First-principles data

At the PBEsol on r2SCAN geometries level, the recoil ejection of Si from the surface of initially clean asymmetric-dimer Si(100)-p(2×2) with Cl added to a coverage of 10.2 × 10¹⁴ atoms/cm² (kick along the outward normal to the Si atom and not to its ligands, which has 1 Si-Si and 3 Si-Cl bonds to the surface or its ligands and lies 1.03 Å below the highest atom, 1.18 nm² cell at 0 K) (remark: the same calculation in r2SCAN missed its lab check on differences between elements' cohesive energies) shows a frozen-atom removal energy (to take neutral Si far away with every atom frozen) of 12.89 eV.
At the RPBE on r2SCAN geometries level, the recoil ejection of O from the surface of (100)-oriented aluminum with 6.3 × 10¹⁴ oxygen atoms/cm² added to its bare surface (O knocked outward at 0° to the surface normal, no atom higher, 3 O-Al bonds to the substrate, 1.27 nm² supercell at 0 K) (remark: the same calculation in r2SCAN missed its lab check on differences between elements' cohesive energies) shows a frozen-atom removal energy (to take neutral O far away with every atom frozen) of 8.06 eV.
At the HSE06 on r2SCAN geometries level, the recoil ejection of HfF from the surface of reconstructed bare monoclinic HfO2(001) with O then replaced by 2 F at 0.9 per nm² (HfF incl. shared ligands, outward surface-normal kick, 6 Hf-O, 1 F-Hf surface bonds, Hf 1.42 Å below the top atom, 1.06 nm² cell, 0 K) (remark: not checked against measurements) shows a frozen-atom removal energy (to take neutral HfF far away with every atom frozen) of 22.94 eV.
According to r2SCAN+rVV10 on r2SCAN geometries, the recoil ejection of F from the surface of α-cristobalite SiO2(101) with 4.9 F per nm² (kick 50° from the outward normal at a random open azimuth to the F atom, which has 1 F-Si bond to the surface and is outermost, 1.63 nm² cell at 0 K) (remark: not checked against measurements) has a frozen-atom removal energy (to take neutral F far away with every atom frozen) of 7.10 eV.